Calculated properties

atomic Si adsorbed on Ru(0001) precovered with 15.7 Si per nm², 1.02 nm² cell by r2SCAN+rVV10//rev-vdW-DF2 (remark: the same calculation in rev-vdW-DF2 missed its lab check on clean surfaces; the layer is metastable) => ΔE_form (ref. SiH4(g) and H2(g)) -0.65 eV, change in E_ads with respect to the pristine surface (positive = less strongly bound) 0.65 eV
amorphous SiO2 with 4.1 F per nm², ligand transfer F* + Hhfac → hfac* + HF, which hands hfac to a top Si atom (originally bonded to 3 O and 1 F), 1.45 nm² cell by ωB97M-V//r2SCAN+rVV10 (remark: not checked against measurements; one patch of a glass that a learned potential made) => initial-state adsorption energy E_ads (negative values indicate binding) -0.68 eV, overall reaction energy, separated reactants to separated products 0.65 eV, ΔE from separated reactants to adsorbed products, prior to desorption 0.36 eV, energy change on desorption of the gaseous product 0.28 eV